According to PET-OMat-S (machine-learned potential), a Co_Cr center (12-fold site) in δ-chromium metal (on 1 of 32 sublattice sites) has an energy of substitution of -0.13 eV.